{"compound": "YPbSnI7", "space_group": "Cm, No. 8", "method": "r2SCAN", "density [g/cm³]": 5.089, "mean distance to the nearest neighbour [Å]": 3.108, "lattice constant a [Å]": 14.89, "lattice constant b [Å]": 4.378, "lattice constant c [Å]": 13.86, "β of the conventional cell [°]": 109.7}
{"compound": "Hf4Si3Ge", "space_group": "Pm, No. 6", "method": "r2SCAN", "density [g/cm³]": 10.50, "mean distance to the nearest neighbour [Å]": 2.598, "lattice constant a [Å]": 5.251, "lattice constant b [Å]": 3.798, "lattice constant c [Å]": 6.904, "β of the conventional cell [°]": 90.05}
{"compound": "CuSeO3", "space_group": "P-1", "method": "rVV10", "remark": "not the ground state", "density [g/cm³]": 4.410, "mean distance to the nearest neighbour [Å]": 1.801, "lattice constant b [Å]": 5.540, "lattice constant c [Å]": 7.233, "mean distance from the Cu site to its 4 nearest neighbours [Å]": 1.990}
{"compound": "Al2RhRu", "space_group": "Fm-3m, No. 225", "method": "r2SCAN", "density [g/cm³]": 8.127, "mean distance to the nearest neighbour [Å]": 2.577, "lattice constant a [Å]": 5.952, "mean distance from the Rh site to its 8 nearest neighbours [Å]": 2.577}